compound  space group  functional  G-modulus [GPa]  modulus of elasticity in tension [GPa]
CsLuO2  P6_3/mmc  r2SCAN  49  125
OsPd11Au4Sn16  C2/m  r2SCAN  34  93
CuBS2  Pca2_1  r2SCAN  70  176
CsAlSe2  C2/c  r2SCAN  14  35
Dy2O2(O2)  C2/m  r2SCAN  50  135
LuAcS3  Cmcm  r2SCAN+rVV10  41  106
SeS3  P2_1  r2SCAN+rVV10  5  14
Ti2SiSe2  P-3m1  r2SCAN  13  34
V48Ga15BC16  Fmm2  r2SCAN  98  252
Hf16Ni31CdAl16  I-43m  PBEsol  43  119
BaLa6Al2ThN6  Amm2  r2SCAN  43  110
KPa2P3  P-3m1  r2SCAN  33  85